DFT results

Ti5Co6Ni in C2/m, neutral Co vacancy (next to 5 Co, 2 Ni and 6 Ti), 24-atom cell, from the pure elements; r²SCAN; E<sub>form</sub>: 0.6 eV
V<sub>2</sub>O<sub>3</sub>F<sub>3</sub> in P1, #1, W<sub>V</sub> (site 1 of 4), 1 of 12 replaced; r²SCAN; calculated width of the largest electronic gap close to E<sub>F</sub>: 1.147 eV; calculated ε(lowest unoccupied) − ε(highest occupied): 0.667 eV
ordered Cd<sub>0.75</sub>Zn<sub>0.25</sub>S<sub>0.25</sub>Se<sub>0.75</sub> in Pm, #6, neutral V<sub>Se</sub> (site 3 of 3), 32-atom supercell; HSE06; calculated width of the largest electronic gap close to E<sub>F</sub>: 2.212 eV; calculated ε(lowest unoccupied) − ε(highest occupied): 2.212 eV
CsYbS<sub>2</sub> in R-3m, #166, (11-20)-oriented surface, thickness t = 7.9 Å; HSE12s (remark: doubtful: it includes the strain energy of another functional's geometry); surface energy σ: 0.5 J/m2
In4GaAs5 in I-4, (100) surface, 14.2 Å film; PBEsol; IP: 4.7 eV
Be2Ru in P63/mmc, (10-10) surface, 11.2 Å film; HSE03 (remark: doubtful: it includes the strain energy of another functional's geometry); surface energy σ: 3.1 J/m2
ordered In<sub>0.6</sub>Ga<sub>0.4</sub>P<sub>0.8</sub>Sb<sub>0.2</sub> in Cm, #8; r²SCAN; V/N: 25 Å^3/atom
CuI<sub>3</sub> in P-1, #2, neutral O<sub>i</sub>, Cu-rich environment, 32 atoms per supercell; LDA (remark: doubtful: it includes the strain energy of another functional's geometry); E<sub>form</sub>: 0.0 eV